DFT results

1. a free-standing (011) film of 8 cation layers cut from polar orthorhombic (Pca21) ZrO2, polar axis c, with 1 H2O taken up on each face per 38 Å² cell: PBEsol on r2SCAN+rVV10 geometries (remark: not checked against measurements) energy of the crystal that it was cut from relative to the bulk monoclinic (P21/c) phase 52.3 meV per cation